Computed values

When an O atom (of a hydroxyl; neighbours Ga at 2.04 Å (which has 5 O), Zn at 2.17 Å (6 O), In at 2.36 Å (5 O); H at 0.972 Å; 0.97 Å from the defect) at interstitial H (charge +1; as a hydroxyl; nearest metals Ga at 2.5 Å, In at 2.5 Å, Ga at 2.8 Å, Zn at 2.9 Å and In at 2.9 Å) in amorphous In-Ga-Zn oxide (In:Ga:Zn = 2:1:3) is calculated with r2SCAN ΔSCF (remark: a learned potential made the glass; without the cell's charged background, about 0.2 eV higher per unit of positive charge), the oxygen 1s core-level binding energy minus its mean value in the film without defects is 1.58 eV. When the gallium–yttrium complex (Ga_{Al}–Y_{Al}) in aluminum nitride (charge +1, spin 1/2, about C1 symmetry, nucleus: Al with 4 N at 1.85 to 1.95 Å, 1.95 Å from the atom with the most spin) is calculated with PBEsol on HSE06 geometries, the ²⁷Al nuclear quadrupole coupling constant (NQCC) is 9.37 MHz and the atomic spin population (Voronoi partitioning) is 0.001 electrons. When an O atom (bonded to 3 Ga; 2.19 Å from the defect) at an O vacancy (charge +2; the missing O was bonded to 3 Ga; nearest metals Ga at 2.0 Å, Ga at 2.2 Å, Ga at 2.2 Å, Ga at 3.1 Å and Ga at 3.6 Å) in amorphous Ga-Zn-O with Ga:Zn = 5:1 is calculated with r²SCAN (remark: not checked against measurements; a learned potential made the glass; without the cell's charged background, about 0.2 eV higher per unit of positive charge; with the core hole its sign may differ), the initial-state O 1s core-level binding energy shift relative to the O average in the defect-free film is 1.19 eV and the initial-state O 1s core-level binding energy shift relative to the same atom in the defect-free structure is 1.25 eV. We ran r²SCAN on an excess Rh atom in non-crystalline Ga₂O₃ (charge +3 e, most stable site in each amorphous cell, cell-averaged) (remark: this method missed its lab check; a learned potential made the glass) and found that its nearest-neighbour distance from Rh is 1.91 Å. We ran r²SCAN on an O atom (bonded to 1 In, 1 Ga and 2 Zn; 3.15 Å from the defect) at interstitial H (charge -1; as H on metal; nearest metals Zn at 1.7 Å, Zn at 1.8 Å, Zn at 1.9 Å, Zn at 2.4 Å and Ga at 3.1 Å) in a-InGaZnO (In:Ga:Zn = 1:3:6) (remark: not checked against measurements; a learned potential made the glass; usually not the lowest form at this charge; includes a lasting rearrangement of the glass; without the cell's charged background, about 0.2 eV higher per unit of positive charge; with the core hole its sign may differ) and found that its initial-state O 1s core-level binding energy shift relative to the O average in the defect-free film is 0.11 eV and its initial-state O 1s core-level binding energy shift relative to the same atom in the defect-free structure is 0.10 eV. We ran r²SCAN on Ga on Si's site next to interstitial Mn in diamond cubic Si [Fd-3m] (net spin 5 μB at charge +1 and 4 μB at charge 0) and found that its configuration-coordinate difference ΔQ between the q = +1 and q = 0 equilibrium geometries is 1.02 amu^½ Å and its max. atomic displacement, +1/0 is 0.07 Å. We ran r2SCAN with half a core hole on an O atom (neighbours Ga at 1.85 Å (which has 4 O), Ga at 1.86 Å (4 O), Zn at 1.99 Å (4 O)) in amorphous Ga-Zn-O with Ga:Zn = 2:1 (quenched structure 8, no defects, broadening of 1 eV, energy axis shifted so the ZnO peak matches experiment) (remark: not checked against measurements; a learned potential made the glass) and found that its O K-edge XAS peak cross-section (1st of 2 peaks) is 1.34 Mb and its X-ray absorption cross-section σ at the 2nd of 2 O K-edge peaks is 0.75 Mb. We ran HSE06 on r2SCAN geometries on an O atom (bonded to 3 In and 1 Ga; 3.41 Å from the defect) at an O vacancy (charge +2; the missing O was bonded to 4 In; nearest metals In at 2.3 Å, In at 2.3 Å, In at 2.5 Å, In at 2.7 Å and Ga at 3.8 Å) in amorphous In-Ga-O with In:Ga = 2:1 (remark: such values missed their lab check; a learned potential made the glass) and found that its ¹⁷O quadrupole coupling constant (C_Q) is -1.71 MHz.